1. CrPaSb2O8 (space group Cmmm): r²SCAN+U absolute value of the nuclear quadrupole coupling constant of antimony 63.9 MHz, highest pure quadrupole resonance frequency of antimony 17.6 MHz
2. NaCeRhH6 (space group F-43m): DFT (r2SCAN) imaginary dielectric function ε_2 (interband only) at 3 eV 2.1, imaginary dielectric function ε_2 (interband only) at 5 eV 7.0
3. Ca4AsS2Cl (space group I4/mmm): DFT (r2SCAN) CBM effective mass 0.43 m0
4. CuMnPtO6 (space group C2/c): r²SCAN+U DOS at the Fermi level 0.25 per eV per atom